Computed values

CaBiSe2F (space group P4/nmm) / HSE06 hybrid DFT / strong-absorption onset (α = 10 μm⁻¹) 1.436 eV / R(589 nm) 42.80 % / refractive index at 589 nm 4.670 / extinction coefficient κ (λ = 589 nm) 0.710 / refractive index at 193 nm 1.797 / extinction coefficient κ (λ = 193 nm) 1.541